First-principles data

Calculations on the aqueous cleavage of the Si-N bond of SiF3-NH2 (a cluster model of silicon nitride) by H3PO4 (3 further explicit waters, etchant at 1 mol/L, associative path) with ωB97M-V/SMD//B3LYP-D4 (remark: this method missed its lab check) yield an electronic energy of adduct IM1 with respect to the separated reactants of -45.2 kJ mol⁻¹. With ωB97M-V/SMD//B3LYP-D4, we obtain for acid hydrolysis of the Si–N bond in the silicon nitride cluster model Si(NH2)3-NH2 by H3O⁺ in aqueous solution (1 M etchant, 4 more waters treated explicitly, associative channel) (remark: this method missed its lab check; a structure keeps a stray imaginary mode) an electronic energy of adduct IM1 with respect to the separated reactants of -101.8 kJ mol⁻¹.